Simulation summary

| Compound | Case | Method | Remark | Result |
|---|---|---|---|---|
| clean (0001) surface of hexagonal La<sub>2</sub>O<sub>3</sub> | Cl atom (bonded to 3 La of the surface) of reacted SiMe3Cl (split into C3H9Si (on O) and Cl (on La)), surface concentration Γ = 0.83 nm⁻² | HSE06 ΔSCF on r²SCAN+rVV10 geometries | not checked against measurements; other products may be lower; a little less sure, as it converged slowly | Cl 2p3/2 binding energy shift relative to Cl bonded to Si in gas-phase trimethylchlorosilane -2.93 eV |
| SiO<sub>2</sub>(101) (α-cristobalite, single SiOH: 4.9 nm⁻²) | Cl atom (in Cl3H2NW; bonded to W; one of 3 alike) of the adsorbed product of the step O-WCl4* + NH3 → O-WCl3(NH2)* + HCl (earlier: WCl5 binds at O-H and loses Cl as HCl), surface concentration Γ = 0.61 nm⁻² | HSE06 ΔSCF on r²SCAN+rVV10 geometries | not checked against measurements; the product may have lower forms | Cl 2p3/2 core-level shift (CLS) from the line of Cl bound to H in gas-phase HCl -2.98 eV |
| bare β-Ga2O3(010) | Cl atom (bonded to 2 Ga of the surface) of the adsorbed product of the step TiCl4 → TiCl3* + Cl*, coverage 0.73 per nm² | HSE06 ΔSCF on r²SCAN+rVV10 geometries | not checked against measurements; the surface is metastable, as it has a lower form; the product may have lower forms | Cl 2p3/2 core-level shift (CLS) from the line of Cl bound to Ti in gas-phase TiCl<sub>4</sub> -0.67 eV |